According to r2SCAN meta-GGA, UAu₂Al (space group Pnma) has a ρ_calc of 13.2 g/cm3.
At the r2SCAN meta-GGA level, Y₂ScZrAs₄ (space group P2/m) shows a free-carrier plasma frequency of 3.98 eV, a Fermi-surface rms average of vF of 7.81 ×10⁵ m/s, a ρ0λ product of 24.5 ×10⁻¹⁶ Ω m², a plasma frequency along the direction where it is lowest of 3.88 eV, a Drude plasma energy (maximum over directions) of 4.08 eV and a product of resistivity and electron mean free path along the most favourable axis of 23.6 ×10⁻¹⁶ Ω m².
At the r2SCAN meta-GGA level, Ca6Ag5Sn (space group Immm) shows an average Bader volume per Ca atom of 15.1 Å3, an average Bader volume per Ag atom of 34.7 Å3 and an average Bader volume per Sn atom of 42.4 Å3.
At the r2SCAN meta-GGA level, Cs3NaCd2F9 (space group P-3m1) shows an average spin moment per Cd atom including induced moments of 0.17 Bohr magnetons.
At the r2SCAN shifted to the HSE06 gap level, TiO2-II (space group Pbcn) shows an absorption threshold for vertical transitions at α = 1 μm⁻¹ of 4.26 eV, a calculated absorption onset relative to the band gap of 0.07 eV, an absorption threshold for vertical transitions at α = 10 μm⁻¹ of 4.46 eV, an α_direct at λ = 589 nm of 0.00 per μm and a photovoltaic efficiency limit of a 0.5 μm film from direct optical transitions of 0.0 %.
According to r2SCAN meta-GGA, Ti2Ni-type Hf₂Pt has a shear elastic modulus of 72.8 GPa, a modulus of elasticity of 190 GPa, a Poisson's ratio of 0.30, a ρ_calc of 15.2 g/cm3, a bulk modulus of elasticity of 161 GPa and a universal elastic anisotropy index of 0.02.
According to r2SCAN meta-GGA, Hf₃Fe₂Pd (space group P4/mmm) has a distance between the nearest hafnium and iron atoms of 2.70 Å and a distance between the nearest hafnium and palladium atoms of 2.87 Å.
At the r2SCAN+U level, Fe₂CrO₄ (space group P4₁) shows a magnetic moment of 0.3 μ_B/atom. Experimentally, Fe2CrO4 (spinel, Fd-3m) has a saturation moment per atom of 0.292 μB (10 K).
According to r2SCAN+U shifted to the HSE06 gap, SrZnNiF₆ (space group P3̄1c) has a n⊥c (λ = 589 nm) of 1.49 and an index of refraction along c at a wavelength of 589 nm of 1.48.
At the r2SCAN shifted to the HSE06 gap + SOC level, Cs₃Ag₂I₂Br₃ (space group I4/mmm) shows a long-wavelength index of refraction of 1.82, an optical dielectric constant of 3.31, a real part of the complex refractive index at 589 nm of 1.87, a birefringence Δn at long wavelengths of 0.050, a birefringence Δn at 589 nm of 0.067 and an absorption threshold for vertical transitions at α = 1 μm⁻¹ of 3.65 eV.
According to r2SCAN+rVV10, CaPdBi (space group F4̄3m) has a formation energy of -0.8 eV per atom.
According to r2SCAN meta-GGA, Nb₂V₃Mo₃ (space group Immm) has an absorptive part of the interband relative permittivity at 3 eV of 21 and an absorptive part of the interband relative permittivity at 5 eV of 16.